Simulation summary

formula; system; method; remark; result
thermal ALD of molybdenum on Mo(110) with Mo(CH2CHCHCH2)3 as the precursor, followed by HI and then H2; doses: 10 Pa for 2 s then 100 Pa for 10 s then 100 Pa for 10 s, with 5 s purges; a mean-field microkinetic model on r²SCAN+rVV10//rev-vdW-DF2 (worse than guessing on published processes); "this model missed its lab check; the precursor already loosens a ligand as it lands; the model has no sink for the precursor's carbon, so any that stays limits growth; no growth of Mo, with solid MoC favoured; that may be false, as this functional puts deposition too far uphill"; "net Mo atom uptake per ALD cycle at 200 °C 0.00 atoms/nm²; net Mo atom uptake per ALD cycle at 300 °C 0.0097 atoms/nm²; net Mo atom uptake per ALD cycle at 400 °C 0.032 atoms/nm²"
thermal ALD of MoSi2 with MoF5 precursor followed by Si2H6 co-reactant on MoSi2(10-11) (hexagonal phase, Si termination); doses: 10 Pa for 2 s then 100 Pa for 10 s, with 5 s purges; a mean-field microkinetic model on RPBE//rev-vdW-DF2 (worse than guessing on published processes); "this model missed its lab check; some by-products' volatility is assumed; saturation is unsure, as dense layers rebuild the surface; no growth of MoSi2; that may be false, as this functional puts deposition too far uphill; not yet steady"; "net Mo atom uptake per ALD cycle at 100 °C 0.00 atoms/nm²; net Si atom uptake per ALD cycle at 100 °C 0.00 atoms/nm²; net Mo atom uptake per ALD cycle at 200 °C 0.012 atoms/nm²; net Si atom uptake per ALD cycle at 200 °C -0.0098 atoms/nm²"
Mo3Si-on-Mo3Si(110) thermal ALD (Si-terminated starting surface, MoF5 pulse then Si2H6 pulse); doses: 10 Pa for 2 s then 100 Pa for 10 s, with 5 s purges; a mean-field microkinetic model on rev-vdW-DF2 (worse than guessing on published processes); "this model missed its lab check; growth from the precursor alone may be false; some by-products' volatility is assumed; saturation is unsure, as dense layers rebuild the surface; by-products leave only because the model's crowding weakens their binding; self-limited growth, off the film's composition; the amount may depend on the film's assumed reach"; "net Mo atom uptake per ALD cycle at 200 °C 8.4 atoms/nm²; net Si atom uptake per ALD cycle at 200 °C 17 atoms/nm²; net Mo atom uptake per ALD cycle at 300 °C 16 atoms/nm²; net Si atom uptake per ALD cycle at 300 °C 32 atoms/nm²; net Mo atom uptake per ALD cycle at 400 °C 20 atoms/nm²; net Si atom uptake per ALD cycle at 400 °C 41 atoms/nm²"